InGa5As3Sb3 [Cm] (+4.5% shear strain between [100] and [010]) was studied in PBE+D3, where its E(ε) − E(0) equals 4.558 meV/atom and its shearing stress (τ) equals 1.179 GPa. Within MACE-MPA-0 (machine-learned potential), RbFe$_{2}$S$_{3}$ [Cmcm, No. 63] (under uniaxial strain of +0.8% in the [100] direction) is found to have an E(ε) − E(0) of 0.191 meV/atom and a uniaxial stress σ (positive in tension) of 0.344 GPa. rutile TiO$_{2}$ (-3% biaxial strain parallel to (001), zero out-of-plane strain) was studied in DFT-PBEsol, where its E(ε) − E(0) equals 31.56 meV/atom and its average in-plane stress (σ$_{xx}$ + σ$_{yy}$)/2 (tensile > 0) equals -16.99 GPa. Within AM05, Ti2NbVS8 [Pmmm] (+3% shear strain between [010] and [100]) (remark: doubtful) is found to have an E(ε) − E(0) of 2.807 meV/atom and a shearing stress (τ) of 1.573 GPa. Within rigid-ion Morse (force field), theta-Al$_{2}$O$_{3}$ (+2.25% [001]/[010] shear strain) is found to have an E(ε) − E(0) of 0.970 meV/atom and a shearing stress (τ) of 1.551 GPa. Within PET-OMat-S (machine-learned potential), TaV$_{4}$WC$_{6}$ [P-6, No. 174] (+0.8% isotropic strain within the (0001) plane) is found to have an E(ε) − E(0) of 2.329 meV/atom and an average in-plane stress (σ$_{xx}$ + σ$_{yy}$)/2 (tensile > 0) of 4.712 GPa. InGaPAs [P-4m2, No. 115] (-3.6% biaxial strain parallel to (110), zero out-of-plane strain) was studied in DFT-PBEsol, where its E(ε) − E(0) equals 33.11 meV/atom and its average in-plane stress (σ$_{xx}$ + σ$_{yy}$)/2 (tensile > 0) equals -6.543 GPa. Within MEAM (force field), Pt2Cu3 [R-3m] (+2% biaxial strain in the (11-20) plane) is found to have an E(ε) − E(0) of 8.311 meV/atom and an average in-plane stress (σ$_{xx}$ + σ$_{yy}$)/2 (tensile > 0) of 4.871 GPa.